Simulation summary

B12 U1 [Fm-3m], (110)-oriented surface by DFT (r2SCAN) -> specific surface energy 3.33 J m⁻²
ordered Sn0.25Ge0.25Si0.5 [Pna2_1], (120)-oriented surface by DFT (r2SCAN) -> specific surface energy 0.98 J m⁻²
pseudobrookite MgTi2O5, (100)-oriented surface by r2SCAN+rVV10 -> specific surface energy 1.16 J m⁻²
N1 O1 Zr3 [R-3], (10-14)-oriented surface by DFT (r2SCAN) -> specific surface energy 1.97 J m⁻²